| Compound | Space group | System | Functional | Remark | Result |
|---|---|---|---|---|---|
| hexagonal Cu₂Ni₇(101̄0) slab | P6̄2m, no. 189 | 11.7 Å thin film | PBEsol | - | work function φ 5.11 eV |
| tetragonal In₂NZr₄(001) slab | I4₁/amd, no. 141 | 13.8 Å thin film | SevenNet-l3i5 (machine-learned potential) | - | E_surf 0.92 J/m^2 |
| monoclinic Ag₂S₃Te | Cc, no. 9 | Se incorporated on the S sublattice (Se_S) (site 3 of 3), 16.7% Se-doped | HSE06 | - | cell parameter a 6.920 angstrom; b lattice parameter 11.76 angstrom; unit cell dimension c 8.080 angstrom; mean distance between the dopant and its 4 nearest neighbours 2.673 angstrom; relative change in mean atomic volume 2.306 % |
| Pd3Ag2Sn | P2/m | (001) surface, 13.9 Å film | PBEsol | - | work function φ 4.71 eV |
| monoclinic Pt₃S₅Se₅Ti₂ | Cm, no. 8 | ultrathin sheet, thickness of 2 layers | r2SCAN | doubtful: the cells may differ in a second way, such as a distortion that only some of them made, so their differences needn't come from the stated change | calculated electronic band gap 0.39 eV |
| SrMgHfPt2 | I-4m2 | Co substituting for Pt, 1 in 10 | r2SCAN | - | substitutional energy 2.79 eV |
| orthorhombic As₂InK₂Li | Cmce, no. 64 | - | PBEsol | - | enthalpy of formation -0.57 eV per atom |
| triclinic BaF₆SnV | P1, no. 1 | - | vdW-DF2 | - | highest spin moment of any atom 2.567 Bohr magnetons |
| KBa2TlI6 | R3 | Cs substituting for Ba (site 1 of 2), 1 in 8 | TASK | - | total spin magnetic moment of the cell 1 Bohr magnetons; highest spin moment of any atom 0.232 Bohr magnetons |
| orthorhombic Mg₃Pb₅S₈ | Amm2, no. 38 | neutral vacant S site (Va_S) (site 6 of 6), 32-atom supercell | r2SCAN | - | average outward relaxation of the first-neighbor shell around the defect -0.011 angstrom; maximum host-atom displacement Δr_max 0.360 angstrom |
| orthorhombic Al₃Hf₂Zr₂ | Cmmm, no. 65 | - | LAK | - | mean density of states in a window of roughly ±0.4 eV centred on EF 0.481 states/eV per atom |
| Sn5Ge4Si7 | Pm | neutral Ge vacancy (site 3 of 4), 32-atom cell, from the pure elements | PET-OMAD-S (machine-learned potential) | - | ΔEf 0.46 eV |